Simulation summary

r2SCAN+D3(BJ) gives C10H18Br2N4S2Sn (P-1, No. 2) a computed E_g of 3.8 eV.